DFT results

Ga3Bi (P63/mmc); OFR2 (remark: doubtful); density of states N(E) averaged over approximately E_F ± 0.2 eV 0.367 states/eV per atom
w-boron nitride (P63mc), Ga on the B site, substituted fraction x = 1/36; HSE; calculated largest spacing between adjacent energy levels near the Fermi level 6.476 eV; calculated HOMO-LUMO gap 6.476 eV [experimental value: undoped BN (hexagonal, P63/mmc): band gap 5.97 eV (bulk)]
GaSF (R3m), two-dimensional crystal, 2-layer-thick film; LDA (remark: doubtful); ionization potential 4.03 eV
HfZrMoS6 (P312); r²SCAN (remark: doubtful: it includes the strain energy of another functional's geometry); excess enthalpy over a mechanical mixture of P-31m HfZr2S6 and P-31m HfMo2S6 70.25 meV per atom
ordered Hf3In0.75Ga0.25 (P4/mmm), Zr on the Hf site (site 1 of 5), substituted fraction x = 1/24; r²SCAN; lattice parameter a 4.387 Å; lattice constant c 17.53 Å; average bond length at the dopant site (12 nearest neighbors) 3.123 Å; per-atom volume change ΔV/V_0 0.160 %
ZnTe (R-3m), sheet, 2 layers; HSE06+D3; EA 3.76 eV [experimental value: ZnTe (cubic, F-43m): electron affinity 3.5 eV]
Zr5N5O2 (C2/m), neutral N interstitial, 36-atom cell, from the pure elements; r2SCAN+D3(BJ)-ATM; E_f 2.21 eV
(010)-oriented Bi3AsSe3 surface (P21/m), 10.5 Å thick film; vdW-DF3-opt1; EA 4.69 eV
(110)-oriented WMnFeAl surface (F-43m), 6.2 Å thick film; GGA-PBEsol; mean nearest-neighbour distance 2.458 Å; height difference between the highest and lowest nuclei in the film 4.518 Å; shortest interatomic contact 2.401 Å
RbAuBr4 (rubidium tetrabromoaurate) (P21/c); HSE; shortest interatomic contact 2.434 Å
(100)-oriented YCoGe2 surface (Cmcm), 10.2 Å thick film; r²SCAN; surface energy 1.48 J/m2
HfZrCGe (P-6m2); vdW-DF3-opt1; density of states N(E) averaged over approximately E_F ± 0.4 eV 0.372 states/eV per atom
Mg3Y2Si3N8 (Pm), neutral Mg-site vacancy (site 2 of 2), 32-atom supercell; r²SCAN; net magnetic moment of the simulation cell (spin only) 2 μ_B; highest spin magnetic moment among all atomic sites 0.663 μ_B
(11-20)-oriented ordered Cd0.5Hg0.5S0.25Te0.75 surface (R3m), 6.7 Å thick film; GGA-PBEsol; ionization potential 5.22 eV
Rh5NiIn6 (P2/m), (001) surface, 13.7 Å film; GGA-PBEsol; density of states N(E) averaged over approximately E_F ± 0.2 eV 0.430 states/eV per atom
ordered CoAl0.5Ga1.5 (Pn-3m); GGA-PBEsol; density of states N(E) averaged over approximately E_F ± 0.4 eV 0.611 states/eV per atom; excess enthalpy over a mechanical mixture of Fm-3m CoAl2 and Fm-3m CoGa2 -6.540 meV per atom
NaMnCl3 (R-3), (10-11) surface, 5.4 Å film; GGA-PBEsol; surface energy 0.23 J/m2
A15 Ta3Sn, Pb on the Ta site, substituted fraction x = 1/24; PET-OMat-S (machine-learned potential); substitution energy E_sub 1.91 eV
chalcopyrite CdSiAs2 (I-42d); DD-RSH-CAM; calculated largest spacing between adjacent energy levels near the Fermi level 1.420 eV; calculated HOMO-LUMO gap 1.420 eV [experimental value: band gap 1.6 eV (chalcopyrite, 298 K)]
CrIrGa2 (Fm-3m), Rh on the Ir site, substituted fraction x = 1/8; GGA-PBEsol; lattice parameter a 6.025 Å; average bond length at the dopant site (8 nearest neighbors) 2.597 Å; per-atom volume change ΔV/V_0 -0.110 %
PuCl3 (plutonium trichloride) (P63/m); LDA+U (remark: doubtful); density of states N(E) averaged over approximately E_F ± 0.4 eV 0.658 states/eV per atom; spin polarization ratio near the Fermi energy 100 %
(110)-oriented ScTa4Fe5 surface (P4/mmm), 8.6 Å thick film; GGA-PBEsol; surface energy 2.46 J/m2
Ti3MoGa2 (P4/mmm), Al on the Ga site, substituted fraction x = 1/8; HSE; substitution energy E_sub 0.16 eV
Al8PAs5Sb2 (Cm); PBE0; calculated largest spacing between adjacent energy levels near the Fermi level 1.817 eV; calculated HOMO-LUMO gap 1.817 eV